First-principles data

Compound; System; Method; Remark; Result
reaction Co(tmeda)Cl2(g) + SiCl4(g) + 3 H2(g) → CoSi(s) + tmeda(g) + 6 HCl(g); tmeda: tetramethylethylenediamine; optB88-vdW//rev-vdW-DF2; this method missed its lab check, putting depositions too far uphill; "electronic reaction energy 2.99 eV; reaction free energy with each gas at 1 bar (200 °C) 1.45 eV; reaction free energy with each gas at 1 bar (300 °C) 1.15 eV; reaction free energy with each gas at 1 bar (400 °C) 0.84 eV"
isolated Ru adatom on W(110); -; RPBE; the same calculation in r2SCAN+rVV10 missed its lab check on barriers; hopping diffusion barrier in the easiest direction 0.814 eV
gas-phase dissociative electron attachment e⁻ + n-C3F7OCH3 → C2F5 + CH3OCF2⁻ (rearranged); parent molecule: heptafluoropropyl methyl ether; ωB97M-V//ωB97X-D3(BJ); not checked against measurements; thermochemical threshold energy at 0 K 0.05 eV
amorphous oxide with a metal composition of In:Ga:Zn = 3:1:2; O atom (bonded to 3 In at 2.07 to 2.14 Å), non-defective cell, melt-quench realization 1; LAK on r2SCAN geometries; "such values missed their lab check; a learned potential made the glass"; quadrupole coupling C_Q of ¹⁷O 4.61 MHz
reaction star-C4* → CCC* + C* on Si-terminated tetragonal MoSi2(112); star-C4: three bare carbon atoms around a fourth; optB88-vdW//rev-vdW-DF2; "the same calculation in rev-vdW-DF2 missed its lab check; the surface itself rearranges"; activation barrier from the adsorbed reactant 0.90 eV
ClF3 adsorbed on Ru(0001), with a full layer of H in fcc hollows; coverage 0.99 per nm², reacted: split into F2Cl (on Ru) and F (on Ru), 1 Cl-F bond opened; r2SCAN+rVV10; "not checked against measurements; other products may be lower"; reactive adsorption energy from the gas (negative if exothermic) -2.97 eV
(10-14) facet of MgCl2; reaction Mg* + 2 Cl* + DME(g) → Mg vacancy + MgCl2(DME)(g) (DME = 1,2-dimethoxyethane) at a top Mg atom (originally bonded to 5 Cl), 1.56 nm² supercell; HSE06-D3(BJ)//r2SCAN+rVV10; not checked against measurements; overall reaction energy per atom removed 1.67 eV
anatase (TiO2); point defect C_Ti, μ_i = μ_i(pure element) for every species; rev-vdW-DF2 with HSE06 band edges; not checked against measurements; "formation energy with Fermi level in mid gap 7.21 eV; most stable charge with Fermi level in mid gap 0.00 e"